Computed values

| crystal | case | theory | mean Born effective charge of Ho [e] | mean Born effective charge of Zr [e] | mean Born effective charge of O [e] |
|---|---|---|---|---|---|
| monoclinic (P21/c) ZrO2 with Ho on 18.8% of the cation sites and compensating vacancies on 4.69% of the O sites | stress-free, one quasi-random Zr26Ho6O61 cell | r2SCAN+rVV10 | 3.90 | 5.20 | -2.60 |